Simulation summary

We ran r2SCAN+rVV10 on KGaThBr6 [P-31c, No. 163] and found that its electrons per atom (filled shells, K 3p) is 6.0, its band centre from the valence band top (filled shells, K 3p) is -12.63 eV, its electrons per atom (filled shells, Ga 4s) is 2.0, its band centre from the valence band top (filled shells, Ga 4s) is -2.48 eV, its electrons per atom (filled shells, Ga 4p) is 0.9 and its electrons per atom (filled shells, Th 6d) is 2.1.